DFT results

pyrochlore gadolinium titanate, Sc incorporated on the Ti sublattice (Sc$_\text{Ti}$), substitution level 1/8; r²SCAN; computed max. energy gap near E$_{F}$ 3.170 eV; computed energy gap between occupied and unoccupied states 0.000 eV; vs experiment: undoped Gd2Ti2O7 (cubic pyrochlore, Fd-3m): band gap = 3.5 eV
ordered Ge$_{0.5625}$Si$_{0.4375}$ (space group Cm, no. 8); HSE; computed max. energy gap near E$_{F}$ 1.074 eV; computed energy gap between occupied and unoccupied states 1.074 eV
Al$_{2}$AsBi (space group I$\bar{4}$2d, no. 122); DD-RSH-CAM; computed max. energy gap near E$_{F}$ 1.208 eV; computed energy gap between occupied and unoccupied states 1.208 eV
Cd$_{4}$HgZnTe$_{6}$ (space group Cm, no. 8); BLYP; computed max. energy gap near E$_{F}$ 0.320 eV; computed energy gap between occupied and unoccupied states 0.320 eV
cesium trifluoromethoxide (CsCOF$_{3}$) (space group P2$_{1}$/c, no. 14), neutral vacancy on the F sublattice (V$_\text{F}$) (4-fold site), 24-site supercell; GGA-PBEsol (remark: doubtful); computed max. energy gap near E$_{F}$ 2.942 eV
Ag2Ga2STe3 (space group C2), neutral S-on-Te antisite (site 1 of 2), 32-atom cell; LDA; computed max. energy gap near E$_{F}$ 0.269 eV; computed energy gap between occupied and unoccupied states 0.269 eV
ordered Mg$_{0.25}$Cd$_{0.75}$S$_{0.5}$Se$_{0.5}$ (space group R3m, no. 160), neutral vacancy on the Cd sublattice (V$_\text{Cd}$) (next to 4 Se), 32-site supercell; LDA; computed max. energy gap near E$_{F}$ 0.791 eV; computed energy gap between occupied and unoccupied states 0.000 eV
Cu3K2RbAs2 (space group No. 166); r²SCAN50; computed max. energy gap near E$_{F}$ 4.302 eV; computed energy gap between occupied and unoccupied states 4.302 eV